formula & symmetry & system & theory & γ$_{surf}$ [J m⁻²] \\
\hline
TbCr4Al8 & I4/mmm & (101) surface & r2SCAN meta-GGA & 1.64 \\
Pb$_3$Zr$_2$TiO$_9$(0001) surface & P3m1 & - & r2SCAN meta-GGA & 1.08 \\
Ti2ZnN & Cmcm & (010) surface & r2SCAN meta-GGA & 1.76 \\
Ta$_4$NbRe$_3$(001) surface & Pmmm & - & r2SCAN meta-GGA & 2.99 \\